Computed values

orthorhombic NbV2Mn6 in Fmmm; r²SCAN; shear modulus G 66 GPa; elastic modulus (E) 161 GPa